DFT results

1. Zn₃Hg₂MgTe₆ (P3m1): LDA mean electron mass 0.04 electron masses
2. rhombohedral lanthanum aluminate (R-3c), +3% shear strain between [0001] and [11-20]: vdW-DF2 mean electron mass 0.75 electron masses
3. C₄H₁₂Br₆O₄Ta₂ (P-1), at 1 GPa: HSE06+D3(BJ) (remark: doubtful) mean electron mass 5.92 electron masses
4. TlKO (C2/m), -2.4% uniaxial strain along [010]: mBJ mean electron mass 0.49 electron masses
5. ordered LiMg₀.₅Cd₀.₅N (R3m): mTASK mean electron mass 0.21 electron masses
6. Nb2Sn3S10 (C2/m), +3% shear strain between [010] and [100]: optB88-vdW mean electron mass 0.91 electron masses
7. PtHfSSe₃ (Cm): r2SCAN+D3(BJ) mean electron mass 0.49 electron masses
8. RhPbRbF₆ (F-43m): r2SCAN mean electron mass 0.93 electron masses
9. carbonyl sulfide (R3m): TASK (remark: doubtful) mean electron mass 3.10 electron masses
10. YGe₃O₆H₃ (R3m), on the lattice of ScGe3O6H3: vdW-DF-cx mean electron mass 0.81 electron masses
11. Mg3SSe2 (P3m1): HSE12 mean electron mass 0.23 electron masses
12. SnGe2SiO8 (Cmmm), +1.6% uniaxial strain along [010]: LDA mean electron mass 0.25 electron masses
13. Pb₂TiBaO₆ (F-43m): EV93 mean electron mass 0.37 electron masses
14. Al3GaSe6 (Cm), -1.5% biaxial strain in the (001) plane: GLLB-SC (remark: doubtful) mean electron mass 0.43 electron masses
15. TiMg₆O₈ (Fm-3m), +2% uniaxial strain along [001], other dimensions held: r2SCAN (remark: doubtful) mean electron mass 3.15 electron masses
16. Na₄SeO₅ (I4): EV93 mean electron mass 0.58 electron masses
17. ordered In₀.₈Al₀.₂P₀.₆Sb₀.₂As₀.₂ (Cc), P1 order with 100% unlike pairs: vdW-DF2 (remark: doubtful: the gap is so narrow that the bands may be inverted) mean electron mass 0.03 electron masses
18. C10H2F2O2S2 (C2/c): r2SCAN+D3(BJ) mean electron mass 4.36 electron masses
19. HP1-silicon disulfide (P2₁/c), -3.6% uniaxial strain along [001]: GLLB-SC mean electron mass 0.76 electron masses
20. Pb5S2SeTe2 (I4mm), +2.4% biaxial strain in the (110) plane, other dimensions held: BLYP mean electron mass 1.46 electron masses
21. CH3F (P21/c): TASK mean electron mass 1.24 electron masses
22. Si₃Ge₄ (C2/m), at 2 GPa: PBEsol (remark: doubtful) mean electron mass 0.26 electron masses
23. Ga5Al3TeSe7 (P3m1), -2.25% biaxial strain in the (0001) plane, other dimensions held: LDA (remark: doubtful: the gap is so narrow that the bands may be inverted) mean electron mass 0.52 electron masses
24. tin(IV) fluoride (C2/c): MGGAC mean electron mass 0.53 electron masses